Simulation summary

Formula  Symmetry  Method  Remark  Energy relative to the composition-weighted average of TiTaGe and VTaGe in their P-62m forms [meV/atom]
orthorhombic TiV₂Ta₃Ge₃  Amm2  rSCAN  doubtful: it includes the strain energy of another functional's geometry  20.67